DFT results

monoclinic hafnium(IV) oxide in P21/c, no. 14, interstitial N atom
functional: DFT (r2SCAN)
remark: N_i can rearrange into a lower defect
metastable transition level above valence band (-1/-2): 3.51 eV